Calculated properties

r2SCAN+rVV10 run on clean alpha-phase Al2O3(0001) substrate after SiH2I2 adsorption, coverage 0.73 per nm², intact (remark: at best metastable, as a reacted form is lower in r2SCAN+rVV10) finished: surface deformation energy = 1.71 eV, adsorbate preparation energy = 2.27 eV, E_int between the deformed adsorbate and surface = -5.41 eV, adsorption energy contribution from nonlocal vdW correlation = -0.43 eV, change in zero-point energy upon adsorption = 0.06 eV, highest harmonic wavenumber of the adsorbate = 1820 cm⁻¹
r2SCAN+rVV10 run on pyrrole adsorbed on amorphous Si3N4 with 4.3 NH2 and 4.3 NH per nm², coverage 0.86 per nm², intact (remark: one small patch, and a learned potential made the glass; the surface is metastable, as it has a lower form) finished: surface deformation energy = 0.08 eV, adsorbate preparation energy = 0.02 eV, E_int between the deformed adsorbate and surface = -0.89 eV, adsorption energy contribution from nonlocal vdW correlation = -0.29 eV
r2SCAN+rVV10 run on trisilylamine adsorbed on amorphous SiO2 with 4.1 OH per nm², coverage 0.69 per nm², intact (remark: one small patch, and a learned potential made the glass; the surface is metastable, as it has a lower form) finished: surface deformation energy = 0.03 eV, adsorbate preparation energy = 0.04 eV, E_int between the deformed adsorbate and surface = -0.76 eV, adsorption energy contribution from nonlocal vdW correlation = -0.48 eV
r2SCAN+rVV10 run on ZrCp(NMe2)3 adsorbed on chlorinated monoclinic HfO2(-111), with 2.3 terminal Cl and 6.9 bridging Cl per nm², coverage 0.76 per nm², intact finished: surface deformation energy = 0.01 eV, adsorbate preparation energy = 0.02 eV, E_int between the deformed adsorbate and surface = -0.74 eV, adsorption energy contribution from nonlocal vdW correlation = -0.59 eV
r2SCAN+rVV10 run on ZrCp(NMe2)3 adsorbed on Si(100)-(2×1), with one NH2 and one H on each dimer, and every NH2 on the same side of the row, coverage 0.85 per nm², intact finished: surface deformation energy = 0.05 eV, adsorbate preparation energy = 0.05 eV, E_int between the deformed adsorbate and surface = -0.84 eV, adsorption energy contribution from nonlocal vdW correlation = -0.56 eV
r2SCAN+rVV10 run on CH3 adsorbed on TiN(111), with a full layer of NH in the places of the next N, coverage 1.08 per nm², intact (remark: an idealized termination; at best metastable, as a reacted form is lower in r2SCAN+rVV10; a bond of the surface opens) finished: surface deformation energy = 1.37 eV, adsorbate preparation energy = 0.44 eV, E_int between the deformed adsorbate and surface = -3.11 eV, adsorption energy contribution from nonlocal vdW correlation = -0.18 eV, change in zero-point energy upon adsorption = 0.23 eV, highest harmonic wavenumber of the adsorbate = 2967 cm⁻¹
r2SCAN+rVV10 run on atomic N adsorbed on hydroxylated β-Ga2O3(010), with 5.8 terminal OH and 5.8 bridging OH per nm², coverage 0.73 per nm² (remark: at best metastable, as a reacted form is lower in r2SCAN+rVV10; a bond of the surface opens) finished: surface deformation energy = 3.83 eV, E_int between the deformed adsorbate and surface = -5.01 eV, adsorption energy contribution from nonlocal vdW correlation = -0.11 eV, change in zero-point energy upon adsorption = 0.12 eV, highest harmonic wavenumber of the adsorbate = 1168 cm⁻¹
r2SCAN+rVV10 run on EtOH adsorbed on a free monolayer of MoS2, with one top S in 16 missing, coverage 0.72 per nm², intact finished: surface deformation energy = 0.00 eV, adsorbate preparation energy = 0.00 eV, E_int between the deformed adsorbate and surface = -0.36 eV, adsorption energy contribution from nonlocal vdW correlation = -0.22 eV